First-principles data

At the r²SCAN level, indium interstitial near the heterointerface of an amorphous HfO₂ film on amorphous InGaZn₄O₇ (depth of 0.4 Å in amorphous HfO₂ from interface 1, 4 O neighbor(s) in charge state +3, 3 O neighbor(s) in charge state +1) (remark: one site in one model; one charge is only metastable; includes a wider rearrangement of the stack; the defect moves or rebonds away from this site; not converged with the cell's size; its depth differs with its charge; the same calculation in HSE06 missed its lab check) shows a defect level (+3/+2) above EV of a-InGaZn₄O₇ of 3.06 eV and a defect level (+3/+1) above EV of a-InGaZn₄O₇ of 2.43 eV.

At the r²SCAN level, Zn replacing Al near the interface of an amorphous Al₂O₃ layer on amorphous InGaZn₄O₇ (interface 2, depth 5.1 Å into a-Al₂O₃, 5 oxygen neighbors) (remark: one site in one model; a metastable level in HSE06; the same calculation in HSE06 missed its lab check) shows a defect level (0/-1) above EV of a-InGaZn₄O₇ of 0.34 eV.